DFT results

[r2SCAN on HSE06 geometries] wurtzite AlN in P63mc, Li on Al's site next to a vacancy of N, charge +2, spin 1/2, about Cs symmetry, nucleus: N with 4 Al at 1.87 to 1.90 Å, 2.91 Å from the atom with the most spin (remark: in a test radical the isotropic part was over 25% off the all-electron value): a_iso(¹⁴N) = 3.24 MHz, dipolar hyperfine coupling T of ¹⁴N (A∥ = A_iso + 2T) = 2.60 MHz